First-principles data

r2SCAN meta-GGA gives the (110) surface of Nb₃ZrC₂N₂ (space group #123) (4.5 Å film) a mean nearest-neighbour distance of 2.149 Å, an extent of the slab's atomic coordinates along the surface normal of 2.424 Å and a separation of the closest pair of atoms of 2.110 Å.

HSE06 hybrid DFT gives the (001) surface of CdZrF6 (space group Fm-3m) (16.9 Å film) a mean nearest-neighbour distance of 2.028 Å, an extent of the slab's atomic coordinates along the surface normal of 16.83 Å and a separation of the closest pair of atoms of 1.901 Å.